DFT results

orthorhombic ordered Sn0.125Si0.375Ge0.5 in Amm2 (at 2 GPa) was studied in PET-MAD-S 1.6 (machine-learned potential), where its V/N equals 23 Å³/atom.